When Sc-substituted wurtzite AlN (27.1% cation-site substitution) ((0001) film at -1% biaxial strain, one quasi-random Al35Sc13N48 cell, single domain) is calculated with r2SCAN+rVV10 (remark: not checked against measurements), the piezoelectric tensor component e33 is 1.93 C/m2, the piezoelectric tensor component e31 is -0.74 C/m2, the piezoelectric tensor component e15 is -0.34 C/m2 and the effective e31 of a clamped film is -1.70 C/m2.